Simulation summary

crystal & space group & theory & formation energy from the elements [eV/atom] \\
\hline
hexagonal Zr₄C₂AsSe & No. 187 & hybrid DFT (HSE06) & -1.28 \\
CaFe2B2 & I4/mmm & DFT (LDA) & -0.35 \\